Task: estimate the DFT (PBE) result for tetragonal KNa₅Au₂O₂ (space group I4/mmm).
Answer: K_0 34 GPa

Q: What does SevenNet-l3i5 (machine-learned potential) give for monoclinic InGaAl₃As₅ (space group Cm)?
A: The Hill-averaged shear modulus G_H is 29.37 GPa, the Young's modulus (Voigt–Reuss–Hill average) is 75.78 GPa, the ω_max(Γ) of the simulation cell is 347.2 cm-1, the Poisson's ratio ν_H in the Hill approximation is 0.290, the empirical-model Hv is 4.436 GPa and the aggregate compressional wave velocity V_P is 4.817 km s⁻¹.

Q: What does DFT-LDA give for rhombohedral NiFe (space group R3̄m)?
A: The average DOS within approximately ±0.2 eV of the Fermi level is 0.930 states/eV per atom, the average v_F is 3.390 10⁵ m/s, the DOS spin polarization near E_F is -53.77 % and the highest spin moment of any atom is 2.441 Bohr magnetons.
Experimentally, Fe0.5Ni0.5 (alloy, Fm-3m) has an ordered moment of 2.54 μB (single crystal, for Fe, 300 K, disordered, neutron scattering).

Task: estimate the HSE06@PBE result for Sb substituting for S (site 1 of 2) in LiHS (space group Pmc21) (1 in 8).
Answer: calculated widest DOS gap near the Fermi level E_F 1.958 eV, calculated energy separation between the highest filled and lowest empty states 1.067 eV, net spin magnetisation per cell 1 Bohr magnetons and highest spin moment of any atom 0.286 Bohr magnetons

Task: estimate the DFT (PBEsol) result for a (110)-oriented surface of β-gallium mononitride (6.4 Å thick).
Answer: calculated E_g (direct) 1.789 eV
As measured, bulk GaN (cubic, F-43m) has a band gap of 3.3 eV.

Q: What does r2SCAN meta-GGA give for a neutral N vacancy in indium mononitride (36-atom supercell, In-rich conditions)?
A: The formation enthalpy is 1.63 eV.

Q: What does DFT (PBEsol) give for a neutral P vacancy (next to 4 Ga) in trigonal InGa₂P₂Sb (space group P3m1) (24-atom cell, chemical potentials of the pure elements)?
A: The formation enthalpy is 2.14 eV.

Task: estimate the DFT-LDA result for a sheet of SnO (space group Pmn21) (2 layers).
Answer: electron affinity 3.42 eV
Experiment gives SnO (P4/nmm) an electron affinity of 3.8 eV (printed film about 4 nm thick, UPS).

Q: What does DFT (PBE) give for a (112̄0)-oriented surface of trigonal NaCuCl₂ (space group P3m1) (4.1 Å thick)?
A: The calculated band gap E_g is 2.01 eV.

Task: estimate the DFT (PBE) result for the neutral N self-interstitial in orthorhombic HfZr₃CN₃ (space group Amm2) (supercell size: 32 atoms).
Answer: average DOS within approximately ±0.4 eV of the Fermi level 0.254 states/eV per atom

Task: estimate the WC result for an O atom occupying a N lattice site in rhombohedral VTiCN (space group R3m) (doped with 14.3% oxygen).
Answer: average DOS within approximately ±0.4 eV of the Fermi level 0.435 states/eV per atom

Task: estimate the DFT (PBE) result for neutral antisite Ru on the Ir sublattice (site 1 of 2) in orthorhombic RuIr₃O₈ (space group Cmmm) (supercell size: 24 atoms).
Answer: average outward displacement of the defect's nearest neighbors -0.012 Å and greatest distance moved by any host atom 0.014 Å